DFT results

Q: What does r2SCAN+rVV10 give for Ti/Ir(111) surface alloy with 0.25 ML Ti in the top layer (remark: the added element's arrangement is assumed)?
A: The d-band center εd (top-layer Ir, vs. EF) is -2.15 eV and the d-band center εd (top-layer Ti, vs. EF) is 0.80 eV.